We ran LAK on r2SCAN+rVV10 geometries on Cl-doped 2H-WSe2 (P63/mmc, 6.25% of Se sites substituted, 2.0×10²¹ cm⁻³) (bulk layered crystal, periodic array of neutral dopants, at the undoped r2SCAN+rVV10 lattice, no spin-orbit coupling) (remark: not checked against measurements) and found that its shift on doping of the fourth-lowest level into which the conduction band edge splits (majority spin) is 0.589 eV and its spectral weight of the fourth-lowest level into which the conduction band edge splits (majority spin) is 8 %.